First-principles data

hybrid DFT (HSE06) gives the N(O) defect in cubic In2O3 (charge +3, spin 1, about C1 symmetry, nucleus: In with 5 O at 2.09 to 2.17 Å, 2.58 Å from the atom with the most spin) (remark: the isotropic part lacks core polarization) a principal ¹¹⁵In hyperfine value (smallest in size) of -22.3 MHz, a principal ¹¹⁵In hyperfine value (middle in size) of -35.6 MHz and a principal ¹¹⁵In hyperfine value (largest in size) of -36.7 MHz.